First-principles data

compound, space group, method, remark, result
monoclinic Y5Ga4, C2/m, DFT (r2SCAN), "metallic, and in good metals electrons carry most of the heat", Pugh's ratio B/G 1.56; longitudinal sound velocity 4.70 km/s; v_t 2.76 km/s; mean acoustic wave velocity 3.06 km/s; Debye temperature T_D 312 K; minimum lattice thermal conductivity κ_min 0.67 W/mK
tetragonal Mg2AgIn, P4/mmm, DFT (r2SCAN), -, reflectance at a wavelength of 450 nm 80 %; reflectance at a wavelength of 550 nm 80 %; reflectance at a wavelength of 633 nm 80 %; reflectance at a wavelength of 650 nm 80 %